[HSE12s] ScInSnF6 in P3, freestanding sheet, 1L (remark: doubtful): ionisation energy = 8.1 eV